Calculated properties

At the DD-PBE0 level, interstitial O in amorphous InGaZnO4 (cooled at 270 K/ps) (at a site where it rests at charge 0 as a peroxide ion, with O bonded to In at 2.15 Å, In at 2.21 Å, Zn at 2.36 Å, and O bonded to Zn at 1.99 Å, Zn at 2.12 Å) (remark: a learned potential made the glass; not checked against measurements, and a related check on crystals missed; a single hole may be bound too weakly; one site in one model; a lower form of another sort isn't counted) shows an E_CBM - E(0/-) of 0.77 eV, an E_CBM - E(-/2-) of 1.85 eV, an E(0/-) - E_VBM of 2.73 eV and an E(-/2-) - E_VBM of 1.65 eV.